Calculated properties

r2SCAN on r2SCAN+rVV10 geometries gives a C atom (bonded to 2 O and C) of intact adsorbed EtCOOH on bare (111)-oriented iridium surface (coverage = 0.98/nm2) a Bader charge on C in the ground state of 1.57 e, a Bader charge of C with the core hole (hole charge included) of 0.36 e and an extra electrons in the adsorbate's Bader volumes with the core hole relative to the ground state (overestimate of charge transfer) of 0.85. PBE0-D3(BJ) gives the gas-phase reaction Ge(OH) → Ge + OH (remark: not checked against measurements) a bond dissociation enthalpy, ΔH_298 of 399.1 kJ mol⁻¹ and a reaction entropy change at 298 K, 1 bar of 99 J/(mol K). one-shot HSE06 on r2SCAN+rVV10 orbitals and geometries predicts that a freestanding (011)-oriented Hf₀.₅Zr₀.₅O₂ thin film 8 cation layers thick, cut from the ferroelectric orthorhombic Pca2_1 phase (spontaneous polarization along c, Hf/Zr/Hf/Zr plane sequence, top and bottom surfaces each with 2 H₂O added per 37 Å²) (remark: this method missed its lab check; it may have no barrier to the lower form; sensitive to the arrangement of H; only metastable; the k-mesh can miss a band edge) has an E_vac − E_VBM(bulk) at the positive polar surface of 5.55 eV and an ionisation energy from the bulk band edge (polarisation's negative face) of 7.70 eV. RPBE gives P on the Si site at the (011) twin boundary in MnP-type NiSi (solute concentration at the boundary of 1 atom/0.66 nm²) (remark: not checked against measurements) an energy change on moving the solute from a substitutional site in bulk NiSi to the most stable segregation site of -0.09 eV. PBE0-D3(BJ)//ωB97X-D3(BJ) predicts that the gas-phase ion-pair formation e⁻ + InH2Et → InH2⁻ + C2H5⁺ + e⁻ (remark: not checked against measurements) has a thermochemical onset at 0 K of 9.22 eV. PBE0-D4//rev-vdW-DF2 predicts that gaseous CuC11H23N2O in the saturated vapor over solid Cu2(C11H23N2O)2 (C11H23N2O has SMILES CC(C)N=C([N-]C(C)C)OC(C)(C)C) (molecular solid, SG Pbca, 4 f.u./cell) (remark: the same calculation in rev-vdW-DF2 missed its lab check on differences between like compounds; melting and decomposition are ignored; this method overstates metal-organics' vapor pressures, on average over tenfold) has a molar fraction at a saturation vapour pressure of 1 Torr of 2e-22. r2SCAN+rVV10//rev-vdW-DF2 gives the reaction AlCpCl2* → AlCl2* + (Cp)* on Al-terminated Al3Ti(110) (remark: the same calculation in rev-vdW-DF2 missed its lab check; the saddle has no imaginary mode on a rigid slab) a barrier height from the adsorbed reactant to the transition state of 0.59 eV and an apparent activation energy relative to the gas-phase reactant of -1.54 eV. B3LYP-D4/C-PCM gives the intermediate in the aqueous cleavage of the Si-Si bond of Si(SiH3)(SnH3)(OH)-SiH3 (a cluster model of SiGeSn) by water (3 further explicit waters, in pure water, direct path with no adduct; at this point: with the bond broken and a new group on the center) an interatomic distance r(Si-Si) for the bond to the departing group of 4.060 Å. r2SCAN meta-GGA gives volume diffusion of Cu in fcc Au (remark: this method missed its lab check) an Ea (diffusion, incl. any defect formation) of 0.94 eV. PBEsol on rescaled r2SCAN geometries predicts that TiSi₂ (space group Cmcm, orthorhombic) has a bulk N(EF) of 0.263 states/(eV atom). r2SCAN+rVV10 gives the band of the N-H stretch of NH bonded to Hf and Si (one mode per cell) at the reacting site after the step N-H* + Hf(NEtMe)4 → N-Hf(NEtMe)3* + HNEtMe on α-cristobalite SiO₂(101) slab bearing 4.9 NH₂ per square nanometer of surface (computational cell 1.6 nm² in area) (remark: such values missed their lab check in r2SCAN+rVV10; one of several forms of this termination; the product may have lower forms) a harmonic wavenumber of 3469 cm^-1, a band position with Morse anharmonic correction of 3312 cm^-1 and a harmonic wavenumber after deuteration (H → D) of 2532 cm^-1. ωB97M-V/SMD//B3LYP-D4 with 12 explicit outer waters predicts that the water-solvated [Ti(C₃H₆NO₂)(OH)₃(H₂O)] complex (octahedral, singlet, ligand bound by 1 amine N and 1 carboxyl O; ligand, in any protonation state: L-alaninate) has a total intrinsic atomic orbital (IAO) charge on the outer waters of 0.00 e. PBEsol ΔSCF on r2SCAN+rVV10 geometries predicts that a Si atom (in C6H15O3Si; bonded to 3 O, and to Si of the surface) of the adsorbed product of the step Si-H* + Si(OEt)4 → Si-Si(OEt)3* + EtOH on hydrogen-passivated Si(100)-2×1 surface with a single H on every dimer atom (coverage = 0.85/nm2) (remark: not checked against measurements; the product may have lower forms) has a core-level Si 2p3/2 binding-energy shift (relative to Si bonded to 4 O in gaseous Si(OEt)4) of -1.50 eV. HSE06 ΔSCF on r2SCAN+rVV10 geometries gives an F atom (bonded to Cl; one of 2 alike) of intact adsorbed ClF3 on amorphous HfO₂ bearing 6.7 OH groups per square nanometer (coverage = 0.84/nm2) (remark: its lab check passed, but had no case like this; one small patch, and a learned potential made the glass; at best metastable, as a reacted form is lower; less sure, as electrons probably drifted into a level that the hole pulls down) a F 1s core-level binding energy (CLBE, from the surface's pre-adsorption vacuum level, aligned to one measured peak) of 688.52 eV. RPBE//r2SCAN+rVV10 predicts that the reaction Zr(CH3)3* + F* + Al(CH3)3(g) → Zr(CH3)4* + AlF(CH3)2(g) at the added Zr atom (originally bonded to 6 F) on β-ZrF4(100) with one added ZrF4 unit (1.54 nm² cell) (remark: not checked against measurements) has a ΔE of ligand uptake of 0.69 eV. r2SCAN + T-matrix and Boltzmann transport gives Ba at the Si position (Ba(Si)) in 3C-SiC (charge state +2, 4 unpaired electrons, free-carrier scattering neglected, defect concentration 1 × 10²⁰ cm⁻³, T = 300 K, RTA) (remark: this method missed its lab check on dopants that give free carriers; the defect's scattering is probably a little low; leaves out scattering by the defect's spin or reorientation; may not be converged in the phonon mesh) a phonon frequency at 50% cumulative lattice thermal conductivity of 5.2 THz and a phonon mean free path ℓ at which the normalised accumulated κ is 50% of 150 nm. scalar-relativistic CCSD(T) gives the isolated neutral Ne–Mn diatomic system (lowest electronic state found, relative to the separated-atom limit) (remark: not checked against measurements) an energy relative to the separated atoms at R = 2.6 Å of 0.246 eV, an energy relative to the separated atoms at R = 2.8 Å of 0.149 eV, an energy relative to the separated atoms at R = 3 Å of 0.087 eV and an energy relative to the separated atoms at R = 3.25 Å of 0.041 eV. HISS gives the Ga-vacancy pair (Ga(Zn)–V(O)) in InGaZnO₄ (space group P2/m, monoclinic) (cation-ordered structure, O site coordinated by 2 Ga + 2 Zn, average distance 1.99 Å, total magnetic moment 1 μB for q = +2 and 0 μB for q = +1, metastable configuration for q = +2) (remark: one charge is never the lowest (negative U); the pair isn't bound at some charges; this method missed its lab check) a (+1/+2) CTL above the VBM of 2.34 eV and a (+1/+2) CTL below the CBM of 1.71 eV. scalar-relativistic r2SCAN predicts that an isolated pair of neutral K and Ba atoms (lowest electronic state found, positive if the Ba end is positive) has a dipole moment at R = 0.25 Å of 1.21 D, a dipole moment at R = 0.3 Å of 0.70 D, a dipole moment at R = 0.35 Å of 1.09 D, a dipole moment at R = 0.4 Å of -3.35 D, a dipole moment at R = 0.45 Å of -1.45 D and a dipole moment at R = 0.5 Å of -1.16 D. RPBE on rescaled r2SCAN geometries gives a pair of substitutional molybdenum (replacing copper) and interstitial carbon atoms in Cu (space group Fm3̄m, cubic) (108-atom host supercell) (remark: not checked against measurements) an Eb of the most stable configuration found (Eb > 0 for attraction) of 1.344 eV. HSE06 ΔSCF gives an Al atom (bonded to 5 O at 1.72 to 2.00 Å; 0.9 Å into the amorphous SiO2 from the SiO2/Al2O3 interface nearest the channel's upper face) in a stack of Al₂O₃/SiO₂ (IL)/Si(001) (remark: atoms' shifts narrowly missed their lab check; one small model of the interface; the frozen core made Al's shifts 12% off in test molecules; includes this model's interface dipole) an Al 2p chemical shift from the average binding energy in the bulk-like region of the amorphous Al₂O₃ of 1.02 eV. B2GP-PLYP-D3(BJ)//ωB97X-D3(BJ) gives the gas-phase ion-pair formation e⁻ + nPrCOOH → CH3CH2CH2CO2⁺ (as loosely held pieces) + H⁻ + e⁻ (parent molecule: butyric acid) (remark: not checked against measurements) a thermochemical onset at 0 K of 10.22 eV. ωB97M-V without VV10//ωB97X-D3(BJ) predicts that gaseous Cr(acac)2 (name: bis(acetylacetonato)chromium) has a permanent dipole moment of 0.00 D. RPBE predicts that an isolated Ti adatom on O-terminated TiN(111) (a full O monolayer in place of the next N layer) (unreacted with the surface) (remark: the same calculation in r2SCAN+rVV10 missed its lab check; an idealized termination) has a −E_ads, relative to the free atom (positive for stable adsorption) of 5.13 eV. vdW-DF2 gives CO on an initially clean (110) surface of RuAl (1.00 intact molecules per nm²) (remark: the same calculation in r2SCAN+rVV10 missed its lab check) an E_slab+ads − E_slab − E_ads,free of -1.73 eV. scalar-relativistic r2SCAN gives the isolated neutral H–Ta diatomic system (lowest electronic state found, head-on collision, vs. center-of-mass energy) (remark: not checked against measurements) a minimum internuclear distance at a collision energy of 300 eV of 0.3665 Å, a minimum internuclear distance at a collision energy of 1000 eV of 0.2216 Å and a minimum internuclear distance at a collision energy of 3000 eV of 0.128 Å. rev-vdW-DF2 gives NH3 adsorbed on bare TiC(100) (coverage 0.82 per nm², intact) a shortest adsorbate–surface N–Ti distance of 2.30 Å. r2SCAN + a Boltzmann size-effect model predicts that MnP-type PdSi (space group Pnma, orthorhombic) (single-crystalline, (101) top surface, in-plane current with I ⟂ [010], specularity parameter p = 0 at all surfaces) (remark: not checked against measurements; its bulk resistivity comes from a calculation that missed its lab check) has a resistivity at 295 K for a film thickness of 5 nm of 31.4 micro-ohm cm, a resistivity at 295 K for a film thickness of 10 nm of 23.3 micro-ohm cm and a resistivity at 295 K for a film thickness of 20 nm of 18.8 micro-ohm cm. ωB97M-V//ωB97X-D3(BJ) gives gaseous SiH2(SMe) (name: dihydrido(methanethiolato)silicon) a Si 3p contribution to the orbital occupied by the extra electron at the optimized anion geometry of 68 %, a Si 3s contribution to the orbital occupied by the extra electron at the optimized anion geometry of 19 %, a H 1s contribution to the orbital occupied by the extra electron at the optimized anion geometry of 6 % and an rms radius of the anion orbital holding the extra electron after geometry relaxation of 1.8 Å. TASK on r2SCAN+rVV10 geometries gives niobium-doped 2H-WS₂ (P63/mmc) at a doping level of 3.7×10²⁰ atoms/cm³ (2% W-site substitution) (layered crystal in bulk form, neutral dopant superlattice, r2SCAN+rVV10 cell parameters of the undoped host, SOC excluded) (remark: not checked against measurements) an EF depth below EV (undoped host in the RBA, same hole density p) of 0.280 eV and a rigid-band density of states at the Fermi level of the undoped host at the same hole concentration of 2e+21 per eV per cm³. r2SCAN meta-GGA gives the Σ41 (540)[001] symmetric tilt grain boundary in bcc W (remark: not checked against measurements) a W_sep of 5.58 J/m^2. ωB97M-V//ωB97X-D3(BJ) predicts that the gas-phase dissociative ionization e⁻ + MoOClI → MoClI + O⁺ + 2 e⁻ (remark: not checked against measurements) has a thermochemical onset at 0 K of 20.26 eV.